Computed values

We ran HSE06 hybrid DFT on Ti2HfIn (space group Cmmm) and found that its calculated band gap is 0.00 eV. When La4PAsSb2 (space group P2/m) (+1% uniaxial strain along [001]) is calculated with HISS+SOC, the calculated band gap is 0.00 eV. We ran HSE03+SOC on Li2AgAsS4 (space group I-42m) and found that its calculated band gap is 2.32 eV. When PbSi3C3Sn (space group Pm) (on the lattice of GeSi3C3Sn) is calculated with HSE06 hybrid DFT, the calculated band gap is 0.00 eV. We ran r2SCAN meta-GGA on Ga3AlP2Sb2 (space group Pmm2) and found that its calculated band gap is 0.58 eV. When Al2Se5 (space group I4/m) (on the lattice of In2Se5) is calculated with MS2, the calculated band gap is 1.99 eV. When VTiRh6 (space group P4/mmm) is calculated with DFT (PBEsol), the calculated band gap is 0.00 eV. When Lu2BiAsO8 (space group C2) (-1.2% biaxial strain in the (001) plane) is calculated with HSE12, the calculated band gap is 3.68 eV. When ZnCo3Al2 (space group P4/mmm) (on the lattice of MgCo3Al2) is calculated with HISS, the calculated band gap is 0.00 eV. We ran r2SCAN meta-GGA on TaIr5 (space group Cmmm) (+0.75% biaxial strain in the (001) plane) and found that its calculated band gap is 0.00 eV. We ran HISS on Ba4SnSiTe8 (space group Pm) and found that its calculated band gap is 1.65 eV. When Mg2Cd2Se3Te (space group Pm) is calculated with HSE06 hybrid DFT, the calculated band gap is 1.94 eV. When Ti2PtAu (space group Cmmm) is calculated with r2SCAN meta-GGA, the calculated band gap is 0.00 eV. When CaRu2SiGe (space group I4mm) (on the lattice of CaCo2SiGe) is calculated with HSE06 hybrid DFT, the calculated band gap is 0.00 eV. When PtS2Cl2 (space group C2/m) is calculated with HSE06+D3, the calculated band gap is 1.40 eV. We ran DFT (PBEsol) on Cs2CaCd2S4 (space group C2/m) (+2.4% uniaxial strain along [100], other dimensions held) and found that its calculated band gap is 1.94 eV. When Co2AgGa2 (space group P-3m1) is calculated with HSE06 hybrid DFT, the calculated band gap is 0.00 eV. We ran DFT-LDA on Cu3Al5 (space group Amm2) and found that its calculated band gap is 0.00 eV. When HfTiGe2C4 (space group P3m1) is calculated with DD-PBE0, the calculated band gap is 1.72 eV. When Hf3Ru2Au (space group P4/mmm) is calculated with DFT (PBEsol), the calculated band gap is 0.00 eV. When CaPbZr2O6 (space group Imm2) is calculated with r2SCAN meta-GGA, the calculated band gap is 3.72 eV. When TiMo2TaSi4 (space group Pmm2) (+1.5% uniaxial strain along [010]) is calculated with HSE06 hybrid DFT, the calculated band gap is 0.00 eV. When half-Heusler TaRuSb (+2.4% uniaxial strain along [001]) is calculated with DD-RSH-CAM, the calculated band gap is 1.01 eV. We ran TASK on BaPtSnGe2 (space group Fmm2) and found that its calculated band gap is 0.00 eV. When ZnGeP2 (zinc germanium diphosphide) (space group P-4m2) is calculated with HSE06 hybrid DFT, the calculated band gap is 0.97 eV. Measurements on ZnGeP2 (chalcopyrite, I-42d) find a band gap of 2.2 eV (298 K). We ran DFT-LDA on Li3SbSe3S (space group Cm) and found that its calculated band gap is 1.47 eV. When In2GaTe3 (space group P-3m1) (+2% biaxial strain in the (0001) plane, other dimensions held) is calculated with HSE06 hybrid DFT, the calculated band gap is 0.00 eV. We ran DFT (PBEsol) on Ti4Pt4In2BiSb (space group I-4) (+4.5% uniaxial strain along [110]) and found that its calculated band gap is 0.58 eV. When KAuSe2 (space group P4/mbm) is calculated with M08-SO, the calculated band gap is 3.64 eV. We ran N12-SX on Sn3S2Se (space group Immm) (on the lattice of Pb3S2Se) and found that its calculated band gap is 0.23 eV. We ran revTPSS on Co3Ni (space group Pm-3m) (at 1.5 GPa) and found that its calculated band gap is 0.00 eV. When B3N2P (space group Imm2) (-1% biaxial strain in the (100) plane) is calculated with WC, the calculated band gap is 0.74 eV.